| crystal | system | functional | remark | result |
|---|---|---|---|---|
| the third transition state in the aqueous cleavage of the Ge-N bond of GeF3-NH2 (a cluster model of the oxidised surface of a nitride of Ge) by HF with H3O⁺ | 3 further explicit waters, etchant at 1 mol/L, its parts already together, associative path; at this point: Ge-O forms and H transfer | ωB97M-V/SMD//B3LYP-D4 | - | WBI of the Ge–N bond to the leaving group 0.55; intrinsic atomic orbital partial charge on the central germanium atom 1.92 e; intrinsic atomic orbital (IAO) charge of the departing nitrogen -0.75 e |
| amorphous In2O3 | O atom (bonded to 3 In; 3.25 Å from the defect) at an O vacancy holding two H (charge 0; as two H on metals; the missing O was bonded to 3 In; nearest metals In at 2.2 Å, In at 2.3 Å, In at 2.4 Å, In at 3.2 Å and In at 3.2 Å) | LAK on r2SCAN geometries | such values missed their lab check; a learned potential made the glass | ¹⁷O quadrupole coupling C_Q (eQV_zz/h) 5.66 MHz |